DFT results

r2SCAN0 gives Rb3TlF6 (Fm-3m) a theoretical band gap of 6.89 eV.
HSE06 gives rhombohedral PbCsF3 a theoretical band gap of 4.77 eV.